Calculated properties

| Crystal | Space group | Functional | Shear modulus G [GPa] | E-modulus [GPa] | measured |
|---|---|---|---|---|---|
| LiGeSi3As4 | Cm | r2SCAN+rVV10 | 19 | 46 | - |
| FeNiB | C2, #5 | r²SCAN | 119 | 306 | - |
| BaC6 | P6_3/mmc, #194 | r2SCAN+rVV10 | 96 | 238 | - |
| KPdNb7O19 | Pc, #7 | r²SCAN | 75 | 192 | - |
| MnFeSi2 | P2_1, #4 | r²SCAN | 119 | 295 | - |
| BeO | R3m | r²SCAN | 167 | 402 | BeO (P63mc): shear modulus 162 GPa, Young's modulus 310 GPa (ceramic) |
| Li31MnO8SCl15 | Cm, #8 | r²SCAN | 28 | 70 | - |
| Rb3Zn4InF12 | Im-3m, #229 | r2SCAN+rVV10 | 40 | 104 | - |